Computed values

MgCu2-type ZrV2, substitutional Hf on the Zr site (Hf_Zr), substituted fraction x = 1/8 / SevenNet-0 (machine-learned potential) / ΔE_sub: -0.1 eV
WSSe (P-6m2), Br substituting for Se (site 2 of 2), 1 in 16 / LDA (remark: doubtful: it includes the strain energy of another functional's geometry) / ΔE_sub: 0.6 eV
TiTaSi2 (P-6m2), Ga substituting for Si, 1 in 18 / PET-OMAD-S (machine-learned potential) / ΔE_sub: 0.4 eV
Ga2AlN3 (P3m1), substitutional S on the N site (S_N) (next to 4 Ga), +4.5% biaxial strain in the (0001) plane (cubic {111}), 1 in 12 substituted / MACE-MPA-0 (machine-learned potential) / ΔE_sub: 0.9 eV
GaAlN2 (C222), substitutional Pb on the Al site (Pb_Al), -0.5% biaxial strain in the (110) plane (cubic {100}), 1 in 8 substituted / SevenNet-0 (machine-learned potential) / ΔE_sub: 5.8 eV
MoP (P3m1), substitutional As on the P site (As_P), substituted fraction x = 1/18 / PBEsol / ΔE_sub: 1.1 eV
In2GaAlP4 (P3m1), substitutional Zn on the Al site (Zn_Al), substituted fraction x = 1/4 / PBE (remark: doubtful: it includes the strain energy of another functional's geometry) / ΔE_sub: 1.3 eV
TiSiO4 (P321), substitutional Ga on the Si site (Ga_Si), substituted fraction x = 1/6 / PBEsol / ΔE_sub: 5.6 eV
Zn2SeTe (R3m), substitutional Sb on the Se site (Sb_Se), substituted fraction x = 1/7 / LDA (remark: doubtful: it includes the strain energy of another functional's geometry) / ΔE_sub: 2.0 eV
B2NP (R3m), substitutional Ge on the B site (Ge_B) (next to 1 N), substituted fraction x = 1/26 / PBE (remark: doubtful: it includes the strain energy of another functional's geometry) / ΔE_sub: 5.8 eV
NbWSe2Te2 (P-6m2), substitutional Cr on the W site (Cr_W), substituted fraction x = 1/4 / MACE-MPA-0 (machine-learned potential) (remark: doubtful: it includes the strain energy of another functional's geometry) / ΔE_sub: 0.7 eV
Ge3N4 (I-43d), substitutional C on the N site (C_N), substituted fraction x = 1/16 / r2SCAN / ΔE_sub: 2.2 eV
cubic Laves phase Au2Na, substitutional Pb on the Na site (Pb_Na), substituted fraction x = 1/8 / PET-OMAD-S (machine-learned potential) / ΔE_sub: 1.1 eV
Au5Sb (R32), substitutional Si on the Sb site (Si_Sb), substituted fraction x = 1/4 / LDA (remark: doubtful: it includes the strain energy of another functional's geometry) / ΔE_sub: 0.1 eV
Cu2GaAlS4 (I-4), substitutional Hg on the Al site (Hg_Al), substituted fraction x = 1/4 / PET-OMat-S+D3(BJ) (machine-learned potential) / ΔE_sub: 2.7 eV
tetragonal Sr2ZnMoO6, substitutional Ta on the Mo site (Ta_Mo), substituted fraction x = 1/4 / PBEsol / ΔE_sub: -1.2 eV
VMoN2 (P-3m1), substitutional Ti on the Mo site (Ti_Mo) (site 2 of 2), substituted fraction x = 1/8 / PBE / ΔE_sub: -2.4 eV
double perovskite Ba2CaIrO6, substitutional Sb on the Ir site (Sb_Ir), substituted fraction x = 1/4 / PBE (remark: not the ground state; doubtful) / ΔE_sub: -2.5 eV
InGaN2 (R3m), Pb substituting for Ga, 1 in 7 / MACE-MPA-0+D3(BJ) (machine-learned potential) / ΔE_sub: 2.5 eV
SrAg2Ge2 (I4/mmm), substitutional Ba on the Sr site (Ba_Sr), substituted fraction x = 1/5 / r2SCAN / ΔE_sub: 0.1 eV
ZrSn2SSe5 (P3m1), substitutional In on the Sn site (In_Sn) (site 2 of 2), substituted fraction x = 1/8 / PBE+D3(BJ) / ΔE_sub: 0.5 eV
4H-SiC (P63mc), Ga substituting for Si (site 2 of 2), 1 in 16 / PBE+D3 (remark: doubtful: it includes the strain energy of another functional's geometry) / ΔE_sub: 2.5 eV
HfZrSe4 (P-3m1), Cl substituting for Se (site 4 of 4), 1 in 24 / LDA (remark: doubtful: it includes the strain energy of another functional's geometry) / ΔE_sub: -0.8 eV
Ga5AlN6 (R3), substitutional As on the N site (As_N) (site 2 of 4), substituted fraction x = 1/24 / PBEsol / ΔE_sub: 3.4 eV